Computed values

r2SCAN+rVV10 gives layered hexagonal phase of BeO with a zinc cation fraction of 41.7%, constrained to stay flat (stress-free, Be28Zn20O48 SQS supercell, one configuration) a mean Bader charge of Be of 1.76 e, a mean Bader charge of Zn of 1.31 e and a mean Bader charge of O of -1.57 e.